Task: estimate the HISS result for CuTiZr<sub>2</sub> in P4/mmm (remark: without LO-TO splitting).
Answer: maximum zone-center phonon frequency (no LO-TO splitting) 249 1/cm

Task: estimate the PBEsol result for ordered Ba<sub>0.5</sub>Sr<sub>0.5</sub>CaSi<sub>0.75</sub>Ge<sub>0.25</sub> in I4mm (remark: without LO-TO splitting).
Answer: maximum zone-center phonon frequency (no LO-TO splitting) 243 1/cm